DFT results

Calculations on Bi3AsTe3(010) surface (P2_1/m) (t_film = 8.6 Å) with GGA-PBEsol yield a ⟨dNN⟩ of 2.851 angstrom, a film thickness (nucleus to nucleus) of 7.248 angstrom and a min. internuclear distance of 2.752 angstrom.
With mBEEF, we obtain for a sheet of CdI2 (P-3m1) (2 layers) a hole conductivity effective mass (directional harmonic mean) of 0.673 m_e.